DFT results

| Formula | Symmetry | Case | Method | Remark | Result |
|---|---|---|---|---|---|
| cubic KAcCl4 | Fd-3m | - | hybrid DFT (HSE06) | - | lattice constant a 14.49 angstrom; crystallographic density Dx 3.565 g cm⁻³; nearest-neighbor distance averaged over all atoms 3.025 angstrom; average nearest-neighbor distance around K (CN = 8) 3.277 angstrom |
| Ba2ZnO3 | C2/c | S substituting for O (site 3 of 4), 1 in 12 | MACE-MPA-0 (machine-learned potential) | - | ΔE_sub 1.7 eV |
| rhombohedral Eu2PBr(10-10) slab | R-3m | thickness t = 3.6 Å | hybrid DFT (HSE06) | doubtful | mean density of states in a window of roughly ±0.2 eV centred on EF 0.312 states/eV per atom |
| BaRh2Zn | R-3m | (11-20) surface, 11.1 Å film | HISS+SOC | - | mean density of states in a window of roughly ±0.2 eV centred on EF 0.252 states/eV per atom |
| tetragonal MgZn2S3 | I-4m2 | neutral V_Mg, 30-atom host supercell | AK13 | - | net μ_spin per cell 2 Bohr magnetons; maximum spin magnetic moment on a single atom 0.252 Bohr magnetons |
| rhombohedral RuCo2PtAl4(11-20) slab | R-3m | thickness t = 6.2 Å | DFT (r2SCAN) | - | surface energy per unit area 2.1 J/m² |
| Sc2HfCu | P4/mmm | - | DFT (LDA) | doubtful: it includes the strain energy of another functional's geometry | E_form -0.1 eV/atom |
| hexagonal TiAuAl(11-20) slab | P63/mmc | thickness t = 8.8 Å | DFT (r2SCAN) | - | vacuum work function 4.7 eV |
| WSi4C5 | R3m | V substituting for W, 1 in 4 | r²SCAN+SOC | - | ΔE_sub -1.2 eV |
| orthorhombic magnesium orthogermanate(010) slab | Pbam | thickness t = 9.0 Å | rigid-ion Morse (force field) | - | surface energy per unit area 1.6 J/m² |
| InGa3P3As | Amm2 | B substituting for Ga (next to 1 As and 3 P), 1 in 12 | rev-vdW-DF2 | doubtful: it includes the strain energy of another functional's geometry | ΔE_sub 1.3 eV |
| δ′-dititanium nitride | - | Ta_Ti, 1 of 20 replaced | DFT (r2SCAN) | - | lattice constant a 4.139 angstrom; unit-cell parameter c 8.840 angstrom; average bond length at the dopant site (3 nearest neighbors) 2.123 angstrom; volume change per atom 0.368 % |
| tetragonal LaPt2ZnSi(100) slab | P4/nmm | thickness t = 8.4 Å | r²SCAN+SOC | - | calculated Eg 0.0 eV |
| orthorhombic K2FeC4O4 | Fddd | neutral C_i, 44-atom host supercell | DFT-PBEsol | - | calculated largest Eg near the Fermi energy 1.727 eV; calculated E_LUMO − E_HOMO 1.727 eV |
| tetragonal ScPd5S | P4/mmm | - | rev-vdW-DF2 | - | mean density of states in a window of roughly ±0.4 eV centred on EF 0.428 states/eV per atom |
| MgLaInSiO6 | I-4 | - | DFT (r2SCAN) | doubtful | hole effective mass (harmonic mean over directions) 3.141 m_0 |
| rhombohedral CuGaTi2O6 | R3 | Co_Cu, 1 of 4 replaced | AM05 | - | net μ_spin per cell 2 Bohr magnetons; maximum spin magnetic moment on a single atom 1.986 Bohr magnetons |
| rhombohedral Sc4Pt2AgZn(11-20) slab | R-3m | thickness t = 9.3 Å | hybrid DFT (HSE06) | - | vacuum work function 3.7 eV |
| tetragonal yttrium niobate | I41/a | Te_Nb, 1 of 10 replaced | r²SCAN+rVV10 | - | ΔE_sub 7.8 eV |
| orthorhombic GaAlNP(110) slab | Pmc21 | thickness t = 6.1 Å | DFT (r2SCAN) | - | surface energy per unit area 0.7 J/m² |
| HfZr3NbN5 | R3m | neutral B interstitial, 30-atom cell, from the pure elements | DFT-PBEsol | - | ΔEf 4.0 eV |
| Ti4NbN4 | I4/m | (100) surface, 6.7 Å film | DFT-PBEsol | - | calculated Eg 0.0 eV |
| monoclinic Tl2SnF2Br4 | C2/m | - | r²SCAN+rVV10 | - | electron band mass 0.61 m_0 |
| rhombohedral Na5LiO6 | R32 | - | hybrid DFT (HSE06) | - | calculated Eg 3.7 eV |